Simulation summary

4H-SiC, As–B complex (As_Si–B_C), 4H polytype, charge +1, spin 1/2, on the quasi-cubic site of C and the quasi-cubic site of Si, about C1 symmetry, nucleus: Si with 4 C at 1.88 to 1.91 Å, 4.77 Å from the atom with the most spin / HSE (remark: probably depends on the cell's size; rough, as it's sensitive to the k-mesh; the isotropic part lacks core polarization) / isotropic ²⁹Si hyperfine coupling a 11.6 MHz / axial ²⁹Si hyperfine coupling b (A∥ = a + 2b) -3.58 MHz
diamond cubic Si (space group Fd-3m), Zn on Si's site next to interstitial Cr, charge +1, spin 3/2, about C3v symmetry, nucleus: Si with 4 Si at 2.34 to 2.35 Å, 4.9 Å from the atom with the most spin, mean of 3 alike / HSE (remark: may be spin-contaminated; the isotropic part lacks core polarization) / isotropic ²⁹Si hyperfine coupling a -5.73 MHz / axial ²⁹Si hyperfine coupling b (A∥ = a + 2b) 0.14 MHz